Relaxed structures from a DFT study of a Si vacancy near the interface of ZrO2/SiO2 on Si(001)

They can include metastable forms and reference structures, such as a clean host or a free molecule. Learned potentials proposed many of the starting structures, and made any amorphous part.

A periodic cell (H4O130Si121Zr33, charge +1, net moment 1 μB), relaxed in r2SCAN:
288
Lattice="10.8885 0 0 0 10.8885 0 1.0815 -0.3679 38.1182" pbc="T T T"
O 2.874 2.758 0.192
Si 4.053 3.885 0.3
O 8.333 8.147 0.255
Si 9.48 9.299 0.292
Si 1.609 1.762 0.443
Si 2.021 7.078 0.399
Si 7.227 6.992 0.529
Si 4.119 9.425 0.455
Si 7.531 1.831 0.588
Si 9.204 3.616 0.639
Si 0.264 8.176 1.574
Si 2.845 0.092 1.665
Si 8.502 0.053 1.739
Si 5.696 2.82 1.677
Si 3.049 5.491 1.744
Si 5.647 8.216 1.767
Si 0.122 2.795 1.888
Si 8.339 5.415 1.853
Si 4.291 1.437 3.022
Si 9.829 6.827 3.049
Si 1.546 9.556 3.034
Si 1.586 4.192 3.104
Si 7.048 9.599 3.06
Si 9.799 1.325 3.22
Si 6.938 4.134 3.196
Si 4.356 6.83 3.156
Si 5.648 0.054 4.398
Si 2.945 2.803 4.446
Si 2.93 8.209 4.424
Si 8.416 8.196 4.388
Si 0.269 -0.024 4.52
Si 8.363 2.733 4.47
Si 0.267 5.513 4.507
Si 5.651 5.499 4.574
Si 1.617 1.401 5.816
Si 6.992 1.38 5.799
Si 9.75 4.116 5.804
Si 7.066 6.864 5.83
Si 9.738 9.524 5.811
Si 4.299 9.569 5.783
Si 4.267 4.173 5.914
Si 1.635 6.878 5.88
Si 8.369 0.018 7.132
Si 5.712 8.264 7.137
Si 2.957 0.031 7.177
Si 5.634 2.726 7.16
Si 0.225 2.752 7.157
Si 8.395 5.468 7.183
Si 11.074 8.17 7.18
Si 2.957 5.552 7.351
Si 9.721 1.375 8.482
Si 6.978 4.101 8.488
Si 1.581 9.511 8.486
Si 7.039 9.568 8.529
Si 4.308 1.383 8.552
Si 1.559 4.125 8.55
Si 9.738 6.811 8.566
Si 2.932 8.081 9.8
Si 5.677 0.014 9.886
Si 11.044 -0.04 9.857
Si 8.324 2.698 9.891
Si 2.929 2.76 9.872
Si 5.586 5.408 9.861
Si 11.061 5.426 9.923
Si 8.349 8.17 9.896
Si 1.54 1.351 11.099
Si 4.346 9.446 11.145
Si 9.655 4.065 11.23
Si 1.582 6.787 11.221
Si 6.922 6.811 11.195
Si 7.003 1.34 11.312
Si 4.281 4.091 11.294
Si 9.688 9.52 11.286
Si 2.932 0.008 12.387
Si 11.041 2.631 12.473
Si 8.275 5.424 12.585
Si 2.941 5.496 12.642
Si 11.093 8.156 12.592
Si 8.31 -0.058 12.726
Si 5.657 2.703 12.685
Si 5.654 8.158 12.655
Si 1.504 4.025 13.747
Si 1.646 9.572 13.771
Si 4.241 1.261 13.916
Si 9.685 6.794 13.919
Si 9.76 1.301 13.959
Si 6.971 4.095 14.065
Si 4.23 6.901 14.076
Si 6.978 9.462 14.179
Si 2.601 2.489 15.091
Si 10.895 5.171 15.086
Si 0.534 0.157 15.196
Si 8.699 2.941 15.231
Si 3.258 8.752 15.258
Si 5.073 10.384 15.263
Si 5.82 5.749 15.358
Si 8.226 7.827 15.489
O 1.538 1.369 15.626
O 9.809 4.07 15.688
O 7.048 6.739 15.775
H 0.778 5.84 16.155
O 3.062 3.286 16.424
O 8.157 2.168 16.557
O 11.184 10.213 16.583
H 5.349 -0.043 16.652
O 2.471 8.624 16.713
O 5.079 5.419 16.763
O 8.905 8.079 16.961
Si 1.268 9.338 17.575
O 6.48 3.579 17.89
Si 2.579 3.361 17.979
O 10.014 5.902 18.003
Si 7.848 2.725 18.056
O 1.06 3.977 18.065
Si 5.3 4.65 18.168
Si 9.768 7.489 18.227
O 11.21 8.223 18.25
O 9.228 3.465 18.516
O 2.641 1.879 18.588
O 3.816 4.184 18.657
Si 10.501 4.491 18.67
O 1.956 10.247 18.712
O 7.42 1.536 19.03
O 5.919 5.575 19.337
Si 2.051 0.742 19.563
O 8.983 7.742 19.644
O 11.441 1.242 19.943
O 6.624 10.111 20.027
O 10.744 4.745 20.234
Si 7.512 0.568 20.314
O 9.105 0.26 20.477
O 2.939 0.561 20.892
Si 6.384 5.207 20.853
Si 10.37 1.021 21.114
O 7.838 4.559 21.089
Si 9.198 8.014 21.243
Zr 5.963 8.83 21.374
O 5.308 4.156 21.494
O 6.368 6.675 21.556
O 10.404 8.955 21.559
O 7.068 1.228 21.71
O 3.272 5.749 21.739
O 10.021 2.416 21.924
Zr 9.732 4.474 21.865
O 4.115 8.233 21.944
O 9.329 6.612 22.103
O 7.866 8.614 22.064
O 2.879 3.135 22.204
O 1.53 7.645 22.245
Si 3.917 4.358 22.262
O 11.009 0.272 22.405
Si 3.01 7.167 22.459
O 5.32 10.329 22.645
Zr 3.179 1.019 22.82
O 11.311 4.813 23.197
Zr 0.671 9.211 23.181
Zr 7.591 6.653 23.392
O 2.558 9.951 23.358
Zr 6.588 0.866 23.62
O 4.902 1.974 23.685
O 1.616 1.798 23.803
O 3.872 4.584 23.917
O 6.477 5.028 23.92
Zr 10.434 1.532 24.048
O 8.869 4.877 23.989
O 8.418 2.004 24.082
O 3.342 7.195 24.126
O 5.885 7.638 24.105
Zr 1.863 3.821 24.222
Zr 4.421 9.208 24.227
Zr 10.433 6.018 24.824
O 11.463 7.832 24.771
O 10.645 10.603 24.842
O 8.734 7.464 24.86
O 6.246 10.149 24.965
Zr 7.529 3.63 25.137
Zr 5.035 5.945 25.086
O 3.725 0.31 25.169
O 10.996 3.091 25.331
O 6.599 1.682 25.646
O 1.39 5.466 25.557
Zr 4.548 2.214 25.837
O 2.717 3.025 25.987
O 5.601 4.023 26.048
Zr 2.137 7.306 26.133
O 3.727 8.747 26.139
O 6.708 6.281 26.437
O 3.764 6.02 26.639
O 8.6 9.774 26.62
O 9.786 6.002 26.705
Zr 6.801 -0.225 26.865
Zr 8.304 7.599 26.88
Zr 10.519 10.414 26.917
O 1.482 0.791 27.004
O 8.01 3.753 27.044
O 1.296 9.128 27.006
Zr 3.042 10.463 27.028
O 9.935 1.469 27.146
Zr 0.945 2.743 27.243
O 4.727 0.878 27.47
O 6.489 8.83 27.698
Zr 6.509 4.915 28.022
O 9.99 7.969 28.127
O 1.867 6.847 28.191
O 7.285 1.128 28.325
O 10.407 3.936 28.334
O 2.266 3.753 28.455
Zr 8.909 2.488 28.555
O 4.917 3.655 28.586
Zr 3.364 5.469 28.643
O 8.036 6.197 28.682
Zr 9.975 5.888 28.888
O 5.217 6.39 29
O 2.827 9.655 29.007
O 10.626 10.348 29.036
Zr 0.855 8.532 29.134
Zr 5.617 1.866 29.367
O 0.876 1.888 29.538
O 7.311 3.468 29.569
Zr 5.793 8.331 29.555
O 5.417 10.499 29.837
O 3.723 1.503 30.044
O 11.048 6.99 30.289
Zr 2.341 2.965 30.374
O 9.242 1.86 30.47
O 2.866 5.119 30.537
O 7.408 8.223 30.57
Zr 3.593 10.353 30.691
Zr 10.892 0.496 30.776
O 9.565 4.657 30.931
O 4.445 8.482 31.097
O 0.993 9.394 31.056
O 5.858 2.497 31.434
Zr 7.931 3.254 31.586
O 1.957 0.902 31.806
O 1.065 3.694 31.88
Si 7.716 8.429 32.142
O 3.534 3.404 32.246
Si 10.59 4.523 32.161
O 7.088 4.956 32.281
Zr 11.181 7.916 32.337
O 9.182 7.887 32.424
O 9.882 0.074 32.489
O 2.431 7.233 32.461
O 7.448 9.974 32.524
Si 4.847 2.611 32.707
Zr 2.536 5.198 32.662
O 11.236 5.849 32.808
O 7.829 1.726 32.853
O 3.199 9.863 32.906
O 6.526 7.605 32.972
Si 8.41 0.254 33.133
O 4.268 1.141 33.11
Si 2.753 0.505 33.188
O 4.751 5.954 33.191
Zr 4.092 7.988 33.18
O 9.782 3.622 33.287
Si 6.397 5.955 33.31
O 5.454 3.328 34.047
O 11.218 8.739 34.157
O 1.935 0.805 34.519
O 2.42 5.225 34.637
O 7.21 5.848 34.727
O 8.271 0.08 34.762
Si 10.001 3.462 34.935
O 3.417 7.638 35.044
O 11.521 2.904 35.302
O 8.808 2.533 35.476
O 9.663 4.933 35.511
O 9.268 7.489 35.474
Si 1.969 1.975 35.647
O 3.499 2.562 35.552
Si 5.126 2.816 35.571
Si 10.765 8.159 35.582
O 6.214 1.594 35.741
Si 8.507 6.074 35.687
Si 2.44 6.476 35.657
Si 7.827 1.266 35.762
O 11.829 7.007 35.98
O 5.451 3.827 36.821
O 10.814 9.252 36.822
O 1.882 1.285 37.121
O 2.887 5.908 37.123
O 7.893 6.002 37.198
O 8.17 0.808 37.272
H 10.78 3.695 37.441
H 5.847 9.638 37.368
O 4.11 7.929 38.104

A periodic cell (H4O130Si121Zr33, charge +2), relaxed in r2SCAN:
288
Lattice="10.8885 0 0 0 10.8885 0 1.0815 -0.3679 38.1182" pbc="T T T"
O 3.015 8.27 0.007
O 2.852 2.752 0.218
Si 4.035 3.873 0.295
O 8.312 8.135 0.284
Si 9.458 9.285 0.286
Si 1.588 1.749 0.43
Si 2.001 7.053 0.39
Si 4.105 9.407 0.446
Si 7.198 6.979 0.517
Si 7.512 1.814 0.578
Si 9.188 3.598 0.628
Si 2.828 0.076 1.649
Si 0.239 8.158 1.579
Si 8.478 0.037 1.748
Si 5.676 2.798 1.68
Si 8.309 5.394 1.836
Si 3.028 5.471 1.753
Si 5.632 8.206 1.78
Si 0.099 2.774 1.886
Si 4.271 1.409 3.013
Si 9.78 6.808 3.033
Si 1.531 9.545 3.02
Si 1.556 4.166 3.101
Si 7.031 9.59 3.078
Si 9.776 1.311 3.224
Si 6.919 4.118 3.19
Si 4.332 6.82 3.155
Si 5.625 0.047 4.417
Si 2.925 2.764 4.438
Si 2.906 8.207 4.423
Si 8.394 8.176 4.418
Si 0.257 -0.044 4.521
Si 8.344 2.722 4.479
Si 0.212 5.498 4.478
Si 5.63 5.483 4.571
Si 1.589 1.373 5.83
Si 6.972 1.38 5.813
Si 9.727 4.106 5.808
Si 7.037 6.839 5.847
Si 1.565 6.862 5.816
Si 9.734 9.523 5.826
Si 4.28 9.557 5.793
Si 4.242 4.131 5.873
Si 8.364 0.015 7.146
Si 2.947 0 7.224
Si 0.212 2.742 7.172
Si 5.621 2.743 7.178
Si 8.375 5.454 7.203
Si 2.902 5.555 7.244
Si 11.086 8.149 7.214
Si 5.644 8.225 7.198
Si 9.708 1.376 8.5
Si 1.566 4.122 8.53
Si 6.978 4.095 8.528
Si 1.507 9.549 8.526
Si 7.044 9.558 8.534
Si 4.302 1.388 8.56
Si 9.716 6.813 8.577
Si 4.302 6.904 8.618
Si 5.676 0.009 9.877
Si 11.037 -0.023 9.898
Si 8.316 2.698 9.914
Si 2.945 2.785 9.878
Si 11.063 5.421 9.9
Si 5.636 5.47 9.935
Si 8.351 8.175 9.924
Si 1.554 1.378 11.108
Si 4.376 9.47 11.17
Si 6.994 1.342 11.337
Si 4.315 4.091 11.309
Si 9.663 4.061 11.257
Si 7.005 6.799 11.284
Si 9.671 9.541 11.312
Si 1.449 6.715 11.359
Si 2.93 -0.003 12.369
Si 11.057 2.642 12.484
Si 8.332 5.437 12.645
Si 3.007 5.537 12.639
Si 11.079 8.208 12.638
Si 8.299 -0.042 12.744
Si 5.658 2.714 12.708
Si 5.665 8.149 12.662
Si 1.517 4.069 13.724
Si 1.667 9.595 13.798
Si 4.252 1.252 13.915
Si 9.764 1.314 13.969
Si 9.724 6.802 13.982
Si 6.999 4.094 14.096
Si 4.252 6.924 14.108
Si 6.979 9.482 14.199
Si 2.614 2.511 15.079
Si 10.943 5.188 15.134
Si 0.538 0.176 15.205
Si 8.725 2.948 15.259
Si 3.269 8.766 15.286
Si 5.079 10.399 15.288
Si 5.836 5.748 15.375
Si 8.232 7.844 15.516
O 1.522 1.417 15.594
O 9.851 4.072 15.689
O 7.058 6.75 15.774
H 0.863 5.808 16.201
O 3.05 3.318 16.406
O 8.195 2.162 16.576
O 11.204 10.238 16.593
H 5.359 -0.01 16.669
O 2.473 8.632 16.725
O 5.083 5.429 16.768
O 8.905 8.099 16.98
Si 1.274 9.352 17.595
O 6.497 3.59 17.856
Si 2.58 3.367 17.977
O 10.024 5.912 17.988
Si 7.86 2.734 18.072
O 1.066 3.989 18.071
Si 5.313 4.649 18.173
Si 9.772 7.496 18.246
O 11.211 8.235 18.25
O 9.236 3.482 18.521
O 2.642 1.873 18.551
O 3.829 4.174 18.647
Si 10.508 4.508 18.685
O 1.968 10.254 18.726
O 7.407 1.556 19.042
O 5.932 5.571 19.336
Si 2.066 0.758 19.568
O 8.984 7.74 19.652
O 0.569 1.262 19.942
O 6.634 10.116 20.024
O 10.749 4.776 20.24
Si 7.521 0.571 20.318
O 9.12 0.277 20.448
O 2.964 0.587 20.885
Si 6.391 5.215 20.861
Si 10.378 1.035 21.108
O 7.844 4.564 21.087
Si 9.201 8.023 21.254
Zr 5.966 8.843 21.383
O 5.31 4.165 21.494
O 10.409 8.966 21.548
O 6.376 6.686 21.552
O 7.09 1.221 21.719
O 3.276 5.758 21.735
O 10.024 2.429 21.915
Zr 9.734 4.484 21.877
O 4.117 8.241 21.932
O 9.332 6.622 22.111
O 7.871 8.627 22.07
O 2.883 3.144 22.204
O 1.533 7.655 22.238
Si 3.919 4.368 22.263
O 11.008 0.281 22.399
Si 3.013 7.177 22.454
O 5.318 10.342 22.648
Zr 3.187 1.031 22.826
O 11.314 4.823 23.198
Zr 0.675 9.219 23.178
O 2.56 9.962 23.35
Zr 7.592 6.666 23.399
Zr 6.593 0.871 23.63
O 4.907 1.984 23.689
O 1.617 1.806 23.8
O 3.872 4.595 23.917
O 6.478 5.04 23.919
Zr 10.435 1.539 24.046
O 8.871 4.884 23.986
O 8.42 2.015 24.082
O 3.343 7.207 24.122
O 5.884 7.65 24.101
Zr 1.865 3.829 24.224
Zr 4.418 9.218 24.23
Zr 10.434 6.026 24.827
O 11.465 7.838 24.767
O 10.645 10.61 24.838
O 8.735 7.472 24.864
O 6.244 10.156 24.968
Zr 7.53 3.638 25.137
Zr 5.034 5.955 25.085
O 3.723 0.318 25.167
O 10.995 3.099 25.329
O 1.39 5.472 25.559
O 6.601 1.688 25.651
Zr 4.55 2.223 25.844
O 2.717 3.031 25.986
O 5.601 4.031 26.045
Zr 2.136 7.313 26.132
O 3.726 8.755 26.139
O 6.706 6.286 26.436
O 3.763 6.027 26.638
O 8.598 9.778 26.621
O 9.784 6.004 26.707
Zr 6.799 -0.223 26.869
Zr 8.301 7.604 26.884
Zr 10.517 10.421 26.913
O 1.479 0.798 27.003
O 8.007 3.757 27.047
O 1.292 9.133 27.004
Zr 3.038 10.47 27.027
O 9.932 1.476 27.143
Zr 0.939 2.749 27.239
O 4.725 0.88 27.471
O 6.49 8.83 27.7
Zr 6.504 4.918 28.02
O 9.986 7.969 28.131
O 1.863 6.851 28.191
O 7.282 1.129 28.329
O 10.403 3.939 28.337
O 2.261 3.754 28.455
Zr 8.905 2.49 28.555
O 4.912 3.652 28.578
Zr 3.357 5.471 28.639
O 8.031 6.197 28.683
Zr 9.969 5.889 28.888
O 5.21 6.39 29
O 2.821 9.658 29.006
O 10.621 10.351 29.033
Zr 0.85 8.535 29.131
Zr 5.612 1.868 29.363
O 0.867 1.89 29.54
O 7.302 3.467 29.569
Zr 5.788 8.33 29.553
O 5.409 10.495 29.834
O 3.718 1.504 30.046
O 11.042 6.992 30.293
Zr 2.333 2.964 30.372
O 9.232 1.86 30.473
O 2.858 5.121 30.537
O 7.401 8.22 30.571
Zr 3.587 10.353 30.687
Zr 10.883 0.496 30.772
O 9.554 4.655 30.937
O 4.439 8.481 31.1
O 0.985 9.395 31.055
O 5.853 2.492 31.436
Zr 7.923 3.251 31.582
O 1.951 0.903 31.805
O 1.057 3.695 31.882
Si 7.706 8.429 32.142
O 3.527 3.405 32.246
Si 10.582 4.522 32.164
O 7.077 4.953 32.279
Zr 11.168 7.915 32.326
O 9.171 7.888 32.434
O 9.874 0.07 32.488
O 2.42 7.235 32.464
O 7.435 9.975 32.523
Si 4.839 2.61 32.704
Zr 2.527 5.2 32.652
O 11.226 5.85 32.811
O 7.824 1.729 32.865
O 3.193 9.863 32.911
O 6.514 7.604 32.972
Si 8.402 0.253 33.128
O 4.258 1.146 33.123
Si 2.745 0.505 33.185
O 4.737 5.953 33.188
Zr 4.082 7.99 33.173
O 9.776 3.623 33.295
Si 6.383 5.955 33.301
O 5.444 3.327 34.049
O 11.213 8.732 34.16
O 1.923 0.806 34.516
O 2.405 5.216 34.635
O 7.196 5.844 34.722
O 8.264 0.072 34.761
Si 9.99 3.459 34.937
O 3.41 7.631 35.052
O 11.51 2.906 35.315
O 8.806 2.524 35.494
O 9.646 4.924 35.527
O 9.258 7.482 35.485
Si 1.957 1.974 35.639
O 3.49 2.556 35.57
Si 5.116 2.809 35.564
Si 2.43 6.469 35.647
Si 10.757 8.149 35.575
O 6.206 1.591 35.748
Si 8.49 6.068 35.676
Si 7.818 1.259 35.754
O 11.822 7.006 35.998
O 5.437 3.816 36.828
O 10.791 9.243 36.826
O 1.864 1.278 37.117
O 2.87 5.889 37.12
O 7.863 6.005 37.191
O 8.152 0.789 37.27
H 10.78 3.681 37.44
H 5.837 9.606 37.356

A periodic cell (H4O130Si121Zr33, charge +2), relaxed in r2SCAN:
288
Lattice="10.8885 0 0 0 10.8885 0 1.0815 -0.3679 38.1182" pbc="T T T"
O 2.866 2.751 0.215
Si 4.049 3.872 0.293
O 8.323 8.145 0.274
Si 9.475 9.291 0.279
Si 1.597 1.756 0.432
Si 2.013 7.063 0.382
Si 4.109 9.42 0.435
Si 7.219 6.985 0.515
Si 7.529 1.821 0.569
Si 9.202 3.608 0.622
Si 2.831 0.082 1.647
Si 0.256 8.166 1.563
Si 8.503 0.049 1.73
Si 5.696 2.799 1.673
Si 3.044 5.482 1.732
Si 5.64 8.214 1.75
Si 8.331 5.401 1.837
Si 0.111 2.787 1.883
Si 4.279 1.412 3.01
Si 9.821 6.811 3.033
Si 1.531 9.553 3.017
Si 7.043 9.591 3.044
Si 1.583 4.183 3.091
Si 4.351 6.827 3.133
Si 9.792 1.319 3.218
Si 6.94 4.118 3.184
Si 5.66 0.046 4.394
Si 2.932 2.781 4.425
Si 2.914 8.199 4.389
Si 8.421 8.203 4.37
Si 0.264 -0.028 4.515
Si 8.362 2.726 4.47
Si 0.256 5.495 4.493
Si 5.64 5.486 4.541
Si 1.609 1.399 5.814
Si 6.985 1.378 5.805
Si 9.749 4.108 5.807
Si 7.077 6.817 5.806
Si 9.734 9.518 5.811
Si 4.245 9.575 5.768
Si 4.275 4.144 5.877
Si 1.612 6.889 5.851
Si 5.81 8.362 7.005
Si 8.362 0.01 7.126
Si 2.944 0.043 7.192
Si 0.225 2.749 7.162
Si 5.635 2.729 7.166
Si 2.924 5.513 7.242
Si 8.404 5.458 7.197
Si 11.074 8.173 7.186
Si 9.716 1.37 8.497
Si 6.98 4.101 8.503
Si 1.576 9.518 8.5
Si 4.307 1.391 8.556
Si 1.569 4.135 8.559
Si 9.743 6.814 8.569
Si 7.032 9.563 8.576
Si 2.928 8.134 9.844
Si 5.668 0.032 9.906
Si 11.044 -0.032 9.87
Si 8.33 2.702 9.902
Si 2.939 2.772 9.882
Si 5.617 5.413 9.891
Si 11.072 5.437 9.929
Si 8.363 8.161 9.917
Si 1.544 1.362 11.107
Si 9.666 4.07 11.237
Si 1.59 6.796 11.233
Si 6.937 6.815 11.228
Si 4.354 9.467 11.181
Si 7.013 1.347 11.326
Si 4.288 4.1 11.307
Si 9.694 9.528 11.302
Si 2.932 0.029 12.41
Si 11.047 2.639 12.485
Si 8.292 5.423 12.608
Si 11.1 8.164 12.607
Si 8.313 -0.054 12.741
Si 5.666 2.71 12.7
Si 2.949 5.507 12.654
Si 5.662 8.166 12.677
Si 1.511 4.034 13.754
Si 1.651 9.58 13.784
Si 4.248 1.272 13.934
Si 9.699 6.8 13.935
Si 9.766 1.306 13.968
Si 6.979 4.098 14.082
Si 4.235 6.909 14.09
Si 6.986 9.469 14.199
Si 2.606 2.502 15.106
Si 10.908 5.176 15.106
Si 0.537 0.162 15.213
Si 8.707 2.939 15.251
Si 3.262 8.761 15.275
Si 5.079 10.394 15.28
Si 5.822 5.753 15.374
Si 8.234 7.833 15.505
O 1.54 1.379 15.622
O 9.82 4.07 15.687
O 7.056 6.742 15.769
H 0.798 5.842 16.17
O 3.061 3.305 16.43
O 8.168 2.16 16.567
O 11.189 10.216 16.592
H 5.358 -0.03 16.667
O 2.473 8.631 16.719
O 5.072 5.434 16.77
O 8.913 8.084 16.967
Si 1.271 9.341 17.593
O 6.492 3.599 17.857
Si 2.581 3.365 17.992
O 10.016 5.9 17.993
Si 7.849 2.732 18.067
O 1.064 3.984 18.069
Si 5.306 4.655 18.175
Si 9.772 7.485 18.24
O 11.215 8.217 18.25
O 9.234 3.467 18.513
O 2.642 1.873 18.573
O 3.826 4.18 18.662
Si 10.504 4.496 18.681
O 1.96 10.249 18.723
O 7.393 1.559 19.043
O 5.929 5.577 19.337
Si 2.06 0.749 19.573
O 8.982 7.739 19.646
O 11.452 1.254 19.947
O 6.627 10.114 20.02
O 10.746 4.76 20.238
Si 7.513 0.57 20.314
O 9.112 0.275 20.442
O 2.956 0.569 20.892
Si 6.389 5.214 20.859
Si 10.369 1.028 21.108
O 7.842 4.563 21.084
Si 9.2 8.018 21.248
Zr 5.965 8.84 21.379
O 5.311 4.161 21.493
O 10.41 8.959 21.542
O 6.373 6.684 21.555
O 7.085 1.218 21.718
O 3.275 5.753 21.734
O 10.018 2.423 21.917
Zr 9.731 4.478 21.875
O 4.118 8.237 21.939
O 9.33 6.618 22.107
O 7.87 8.624 22.065
O 2.884 3.138 22.203
O 1.532 7.649 22.238
Si 3.919 4.362 22.261
O 10.994 0.273 22.401
Si 3.012 7.171 22.454
O 5.317 10.337 22.647
Zr 3.186 1.024 22.827
O 11.313 4.819 23.196
Zr 0.672 9.213 23.175
Zr 7.591 6.662 23.397
O 2.556 9.956 23.353
Zr 6.591 0.867 23.628
O 4.907 1.98 23.689
O 1.613 1.801 23.796
O 3.872 4.59 23.915
O 6.478 5.035 23.918
Zr 10.432 1.534 24.046
O 8.87 4.881 23.986
O 8.418 2.012 24.083
O 3.342 7.2 24.122
O 5.884 7.644 24.104
Zr 1.864 3.823 24.22
Zr 4.418 9.211 24.227
Zr 10.434 6.021 24.825
O 11.465 7.833 24.765
O 10.645 10.606 24.839
O 8.736 7.469 24.862
O 6.244 10.151 24.967
Zr 7.53 3.635 25.136
Zr 5.034 5.949 25.084
O 3.723 0.315 25.165
O 10.995 3.095 25.328
O 1.39 5.468 25.557
O 6.601 1.683 25.651
Zr 4.55 2.218 25.842
O 2.717 3.026 25.983
O 5.601 4.026 26.045
Zr 2.136 7.309 26.129
O 3.726 8.75 26.137
O 6.708 6.28 26.436
O 3.763 6.023 26.637
O 8.598 9.774 26.62
O 9.785 6 26.705
Zr 6.799 -0.227 26.867
Zr 8.302 7.6 26.881
Zr 10.518 10.416 26.911
O 1.479 0.793 27.003
O 8.008 3.752 27.046
O 1.292 9.129 27.003
Zr 3.039 10.466 27.024
O 9.933 1.472 27.142
Zr 0.941 2.745 27.237
O 4.726 0.875 27.47
O 6.491 8.825 27.698
Zr 6.506 4.914 28.019
O 9.988 7.966 28.128
O 1.863 6.846 28.189
O 7.284 1.124 28.328
O 10.405 3.934 28.336
O 2.263 3.751 28.453
Zr 8.907 2.486 28.552
O 4.914 3.647 28.579
Zr 3.358 5.468 28.636
O 8.033 6.193 28.683
Zr 9.972 5.886 28.885
O 5.212 6.386 29
O 2.824 9.652 29.003
O 10.624 10.347 29.033
Zr 0.852 8.531 29.128
Zr 5.614 1.863 29.362
O 0.872 1.886 29.539
O 7.305 3.463 29.569
Zr 5.792 8.325 29.551
O 5.412 10.489 29.832
O 3.721 1.498 30.047
O 11.044 6.989 30.291
Zr 2.339 2.961 30.369
O 9.236 1.856 30.472
O 2.863 5.118 30.536
O 7.406 8.217 30.57
Zr 3.588 10.347 30.684
Zr 10.888 0.493 30.77
O 9.559 4.651 30.934
O 4.442 8.476 31.098
O 0.993 9.391 31.053
O 5.858 2.487 31.436
Zr 7.928 3.247 31.58
O 1.955 0.899 31.808
O 1.063 3.691 31.879
Si 7.712 8.426 32.141
O 3.533 3.401 32.245
Si 10.588 4.518 32.159
O 7.085 4.948 32.283
Zr 11.174 7.911 32.321
O 9.177 7.886 32.434
O 9.88 0.066 32.487
O 2.426 7.231 32.462
O 7.441 9.971 32.523
Zr 2.532 5.196 32.649
Si 4.844 2.606 32.703
O 11.231 5.845 32.809
O 7.83 1.725 32.866
O 3.2 9.86 32.91
O 6.521 7.601 32.972
Si 8.408 0.249 33.126
O 4.263 1.144 33.126
Si 2.751 0.501 33.185
O 4.745 5.949 33.19
Zr 4.09 7.986 33.169
O 9.784 3.617 33.291
Si 6.391 5.952 33.303
O 5.451 3.325 34.048
O 11.222 8.728 34.155
O 1.932 0.8 34.52
O 2.41 5.213 34.634
O 7.204 5.844 34.726
O 8.273 0.068 34.76
Si 9.999 3.456 34.932
O 3.416 7.63 35.049
O 11.518 2.902 35.313
O 8.813 2.523 35.491
O 9.658 4.923 35.52
O 9.268 7.481 35.485
Si 1.965 1.972 35.639
O 3.499 2.554 35.572
Si 5.125 2.805 35.562
Si 2.437 6.468 35.642
Si 10.767 8.148 35.571
Si 7.827 1.257 35.749
O 6.214 1.587 35.745
Si 8.503 6.066 35.675
O 11.83 7.004 35.997
O 5.452 3.811 36.826
O 10.807 9.246 36.82
O 1.871 1.281 37.121
O 2.882 5.891 37.117
O 7.886 5.995 37.194
O 8.162 0.791 37.267
H 5.834 9.635 37.349
H 10.797 3.697 37.436
O 4.101 7.918 38.108
